First-principles data

Ru (space group No. 194), Ti-S complex formed by replacing two Ru atoms with one Ti and one S, separated by 3.75 Å, their lattice sites by 4.27 Å, 3 host atoms adjacent to both, 96-site supercell | DFT (r2SCAN) | relaxation volume difference ΔΩ_rel (pair minus sum of isolated defects) 0.7 Å³ | greatest distance moved by a host atom 0.07 Å | net Bader charge of titanium 1.43 e | minimum Ti-Ru distance 2.66 Å | off-centre shift of titanium relative to its lattice site 0.00 Å | net Bader charge of sulfur -0.51 e
Si(111)–OH at 100% coverage of the Si atop sites, band of the torsion of OH bonded to Si (mixed with the motion of the slab's own bonds; 5 modes per cell) at the reacting site before the step O-H* + HfCl4 → O-HfCl3* + HCl, in-plane cell area of 1.2 nm² | DFT-PBEsol (remark: not checked against measurements; an idealized termination; less sure, as it couples to atoms that were held; rough, from few k-points) | IR band intensity per simulation cell (sum over both field directions parallel to the surface) 8.0 km/mol
Ni (space group Fm-3m), free-standing 0.8 nm thick (111) film, 4 atomic layers, 300 K, current along [10-1] | r2SCAN on rescaled PBEsol geometries (remark: not checked against measurements) | ballistic conductance per unit width 16.2 G₀/nm | conductance per unit cross-section in the ballistic limit 1.56 ×10¹⁵ S/m² | specific ballistic conductance (G/A) divided by its bulk value 0.918 | σ/σ_bulk in the constant relaxation time approximation with τ = τ_bulk 0.969 | majority-spin fraction of the ballistic conductance 37 %
Ir (space group Fm-3m), (650) surface, unreconstructed, vicinal to (110) | DFT-PBEsol (remark: not checked against measurements) | surface formation energy 3.41 J m⁻²
one Ta atom dissolved in the fluorosilicate dielectric (SiOF) with 7% F, charge state q = +1, arithmetic mean over cells | DD-PBE0 on r2SCAN geometries (remark: not checked against measurements; the glass is a bond-switching model; a saddle is unconfirmed; a lower path may be missing; an electronic state is unsure) | activation barrier for moving 10 Å from the ground-state site 3.88 eV
non-crystalline In–Ga–Zn oxide with [In]:[Ga]:[Zn] = 1:3:6, H atom (neighbours Zn at 1.57 Å (which has 3 O), Zn at 1.85 Å (3 O); nearest O at 2.46 and 2.49 Å) at interstitial H (charge -1; as H on metal; nearest metals Zn at 1.6 Å, Zn at 1.8 Å, Ga at 2.5 Å, Zn at 3.1 Å and In at 3.2 Å) | HSE06 on r2SCAN geometries (remark: such values missed their lab check, which had only other elements; a learned potential made the glass; usually not the lowest form at this charge) | quadrupolar coupling C_Q(²H) 0.067 MHz | EFG asymmetry parameter η 0.37
interstitially incorporated O close to where an amorphous Al₂O₃ film meets bixbyite-phase In₂O₃(001), 2.7 Å into the amorphous Al2O3 from interface 2, bonded to 1 Al + 1 In + 1 O at charge +2, bonded to 2 Al + 2 In at charge -2, Fermi level at the VBM of bixbyite In2O3, against O2 molecules | HISS (remark: one site in one model; includes a wider rearrangement of the stack; the defect moves or rebonds away from this site; not converged with the cell's size; its depth differs with its charge; not checked against measurements) | formation energy, charge state -2 6.86 eV
NH₂/NH-terminated β-Si₃N₄(0001) (6.0 and 6.0 nm⁻², respectively), etch step (*N)2SiF2 + HF(g) + H2O(g) → (*N)SiF3 + *NH + H2O(g) (HF breaking the Si-N back bond, with H2O as the proton's relay; once the site has reacted with 1 HF; the site also has a dative bond to *NH2), surface area of 1.50 nm² per cell | HSE06-D3(BJ)//r2SCAN+rVV10 (remark: not checked against measurements; other bonds change too) | energy of reaction at the most favorable site found, from isolated reactants to desorbed products -1.41 eV